Q: What does mBEEF give for orthorhombic YTiCu6 (Pmm2)?
A: The DOS within ~0.2 eV of E_F is 0.598 states/eV per atom.

Q: What does r2SCAN give for tetragonal CaFeSb2 (P4/nmm) (at 1 GPa)?
A: The DOS within ~0.2 eV of E_F is 0.444 states/eV per atom and the largest atomic spin magnetic moment is 2.878 Bohr magnetons.